First-principles data

Crystal & Symmetry & Case & Method & Remark & Result \\
\hline
Hf6MoAl & I4/mmm & - & MACE-MPA-0 (machine-learned potential) & without LO-TO splitting & top zone-centre optical mode 240 cm⁻¹ \\
Hf4ZrSe10 & C2/m & neutral Hf vacancy (site 2 of 2), 45-atom cell, from the pure elements & MS1 & doubtful: it includes the strain energy of another functional's geometry & formation enthalpy 6.70 eV \\
delafossite AgInO2 & R-3m & Ru substituting for Ag, 1 in 7 & DFT (PBEsol) & - & total magnetic moment per cell 3.074 μ_B \\
Ti3CN2 & Cmcm, orthorhombic & (110) slab, film thickness 8.0 Å & HISS & - & density of states within about 0.2 eV of the Fermi energy 0.191 states/eV per atom \\
Ba2SrAu & P4/mmm & La substituting for Ba, 1 in 16 & HSE06 hybrid DFT & - & density of states within about 0.4 eV of the Fermi energy 0.880 states/eV per atom \\
RbZn2BO3Br2 & R32, rhombohedral & S_Br defect, 1 out of 8 & r²SCAN+D4 & - & total magnetic moment per cell 1 μ_B; largest local magnetic moment (spin contribution) 0.572 μ_B \\
Ca7Mg2N6 & C2/m & O substituting for N (5-fold site), 1 in 12 & r2SCAN meta-GGA & - & total magnetic moment per cell 1 μ_B; largest local magnetic moment (spin contribution) 0.043 μ_B \\
Mg3Ga & Pm-3m & (111) surface, 12.4 Å film & DFT-LDA & - & vacuum work function 3.57 eV \\